Calculated properties

N4NbVZr2 [No. 1] was studied in r2SCAN, where its density of electronic states g(E) within roughly 0.4 eV on either side of the Fermi level equals 0.270 states/eV per atom.

V(Ti)^0 (site 1 of 2) in FePd12Ti3 [No. 187] (48 atoms/cell) was studied in MS0, where its density of electronic states g(E) within roughly 0.4 eV on either side of the Fermi level equals 0.687 states/eV per atom, its spin polarization ratio near the Fermi energy equals -3.53 % and its largest local magnetic moment (spin contribution) equals 3.568 μB.